r2SCAN meta-GGA predicts that crystalline Ta3TiN4 on amorphous HfSiO4 with 4.5 O/nm² between them (remark: a learned potential made the glass; this method failed its lab check) has an effective work function of 5.368 eV.
r2SCAN meta-GGA predicts that a Lu<sub>3</sub>Fe/HfO<sub>2</sub> stack (remark: a learned potential made the glass; this method failed a lab check: effective work function on HfO₂) has an effective work function of 3.247 eV.
r2SCAN meta-GGA gives a largely disordered BeSr/Al<sub>2</sub>O<sub>3</sub> stack, interfacial oxygen 7 nm⁻² (remark: a learned potential made the glass; this method failed its lab check) an effective work function of 3.091 eV.
r2SCAN meta-GGA predicts that largely disordered YZr on amorphous ZrO2 with 4.5 O/nm² between them (remark: a learned potential made the glass; this method failed its lab check) has an effective work function of 3.652 eV.
r2SCAN meta-GGA gives a La/Al<sub>2</sub>O<sub>3</sub> stack (remark: a learned potential made the glass; this method failed a lab check: effective work function on HfO₂) an effective work function of 3.468 eV.
r2SCAN meta-GGA predicts that a La<sub>3</sub>Pt/ZrO<sub>2</sub> stack (remark: a learned potential made the glass; this method failed a lab check: effective work function on HfO₂) has an effective work function of 3.538 eV.
r2SCAN meta-GGA gives a Ti<sub>3</sub>Ca/Al<sub>2</sub>O<sub>3</sub> stack (remark: a learned potential made the glass; this method failed a lab check: effective work function on HfO₂) an effective work function of 3.335 eV.
r2SCAN meta-GGA gives a crystalline NbWC<sub>2</sub>/Al<sub>2</sub>O<sub>3</sub> stack (remark: a learned potential made the glass; this method failed its lab check) an effective work function of 4.091 eV.